DFT results

- Br1 Cl5 K2 Te1 (I4mm), +2.4% uniaxial strain along [100]: DFT-HSE06 mean atomic volume 31.8 Å³ per atom
- Ag3 Ni1 O6 (Cmmm): CHGNet 0.3.0 (machine-learned potential) (remark: doubtful: it relaxed to a cell whose proportions differ from the given one's by over 8%) bulk modulus B 117 GPa
- Co2 In4 Y3 (P-6): r²SCAN+rVV10 mean atomic volume 21.1 Å³ per atom
- InS (indium monosulfide) (Pnnm), +1.12% shear strain between [010] and [100]: DFT-PBEsol median of the optical transition energies 3.753 eV, total energy per atom referenced to zero strain 0.293 meV per atom, shear stress 0.373 GPa
- In2Si2O7 (P21/m), -0.75% uniaxial strain along [100]: DFT-r2SCAN (remark: doubtful) harmonic average of the effective mass of holes over crystal directions 3.691 m_0
- BaNiO3 (barium nickelate) (P63mc): DFT (LDA) calculated electronic band gap 0.98 eV
- B4 In2 P1 Sb5 (P3m1), -0.75% biaxial strain in the (0001) plane: r²SCAN+rVV10 (0001) out-of-plane strain 2.217 %
- eriochalcite (H4CuO2Cl2), at 5 GPa: PBEsol0 calculated electronic band gap 3.90 eV
- Al4 Co2 Cu1 Ir1 (R-3m): DFT-HSE06 formation energy -0.51 eV atom⁻¹
- C17H22B10 (P-1), at 2 GPa: TASK (remark: doubtful) electron effective mass m* 4.13 m_0
- Nb7 Ni1 (R-3m), -1% uniaxial strain along [11-20]: PET-OMat-S (machine-learned potential) mean atomic volume 17.4 Å³ per atom
- Ga1 Ir1 Ru1 Zn1 (F-43m), -1% biaxial strain in the (110) plane: DFT (LDA) DOS within ~0.2 eV of EF 0.929 states/eV per atom, ⟨vF⟩ 4.359 10⁵ m/s
- Ru5Pt4 (I4/mmm), +3% uniaxial strain along [110]: vdW-DF3-opt1 DOS within ~0.2 eV of EF 0.908 states/eV per atom, total energy per atom referenced to zero strain 13.46 meV per atom, stress along the uniaxial loading direction (positive for tension) 10.36 GPa
- Nb1 Pt1 S1 Se3 (P3m1): rVV10 DOS within ~0.2 eV of EF 0.490 states/eV per atom, polycrystalline shear modulus in the Voigt-Reuss-Hill approximation 23.86 GPa, Young's modulus (Voigt–Reuss–Hill average) 60.48 GPa, elastic tensor component C11 124.9 GPa, elastic tensor component C12 37.53 GPa, elastic tensor component C13 22.73 GPa
- Cd4 Hg2 S3 Se3 (P3m1), +0.8% biaxial strain in the (0001) plane: PET-MAD-S 1.6 (machine-learned potential) total energy per atom referenced to zero strain 0.932 meV per atom, mean in-plane stress σ∥ (positive = tensile) 0.683 GPa
- Al7 Mo6 (R-3m): DFT-PBEsol (remark: without LO-TO splitting) highest Γ-point phonon frequency 580 cm^-1